Simulation summary

According to r²SCAN with HSE06's shift, HfAlSiOx glass (Hf:Al:Si = 47:31:22) (remark: a learned potential made the glass) has a calculated optical band gap (Tauc) of 5.82 eV and a refractive index at 633 nm of 1.857.